MnP-type PdGe [Pnma], (001) surface, 12.4 Å film | r2SCAN | density of states within about 0.2 eV of the Fermi level 0.411 states/eV per atom
SnSi2Ge3 [I-4m2] | SevenNet-0 (machine-learned potential) | shear modulus (Hill average) 18.92 GPa | Young's modulus (Hill average) 51.14 GPa | elastic constant C11 83.45 GPa | elastic constant C12 42.28 GPa | elastic constant C13 45.53 GPa | elastic constant C33 84.02 GPa
CuAgI2 [P-4m2] | WC (remark: doubtful: the cell and its end members may not have kept one structure) | energy of mixing from CuI and AgI in the F-43m structure 5.617 meV/atom
AlB2-type ZrB2 | WC | density of states within about 0.4 eV of the Fermi level 0.096 states/eV per atom
Ge3Si3N8 [C2], Vac_Ge^0 center (site 2 of 2), 28-atom cell | mBJ | computed gap between filled and empty levels 1.605 eV
KCl, (001)-oriented surface, 6.2 Å film | PBE0@PBE | computed smallest direct gap 6.950 eV [experiment: bulk KCl (NaCl structure, Fm-3m): band gap 8.5 eV (approximate value)]
Zn4HgS5 [R3m] | PBEsol+D3(BJ) | computed smallest direct gap 1.050 eV
Sn2SSe3, 2D sheet | HSE06 (remark: doubtful) | electron affinity 5.03 eV